Computed values

We ran r²SCAN on Ni_V (site 1 of 4) in ZrTiV2N4 (#160) (25% Ni doping) (remark: doubtful: the cells may be in different spin or electronic states, so their differences needn't come from the stated change) and found that its near-Fermi-level density of states (DOS, window half-width ≈ 0.4 eV) is 0.552 states/eV per atom and its total spin moment per cell is 5.405 Bohr magnetons.
When Mg_Zn in TiAu3Zn2 (#123) (1/8 substitution) is calculated with r²SCAN, the near-Fermi-level density of states (DOS, window half-width ≈ 0.4 eV) is 0.423 states/eV per atom, the DOS spin polarization near EF is 14.49 % and the largest local magnetic moment (spin contribution) is 0.867 Bohr magnetons.
We ran HSE06 on TiTaWRu (P4mm) and found that its near-Fermi-level density of states (DOS, window half-width ≈ 0.4 eV) is 0.446 states/eV per atom.
When Ag_Cu in AuCu2Zn (#47) (1/16 substitution) is calculated with SG4, the near-Fermi-level density of states (DOS, window half-width ≈ 0.4 eV) is 0.288 states/eV per atom.